Computed values

Crystal  Space group  System  Method  P–Be nearest-neighbour bond length for charge -5 [Å]  Displacement of P from the lattice site in charge state -5 [Å]
wurtzite BeO  P63mc  P on Be's site  DD-RSH-CAM  2.09  0.45